Computed values

Calculations on Nb2TaN3 in Amm2 (+2% axial strain in the [100] direction) with MACE-MPA-0 (machine-learned potential) yield an atomic volume of 11 Å³/atom.

With WC, we obtain for TiZrHfN3 in P3m1 ((0001) plane strained biaxially by +1.6%, remaining dimensions unchanged) a N(E) within ~0.4 eV of EF of 0.369 states/eV per atom.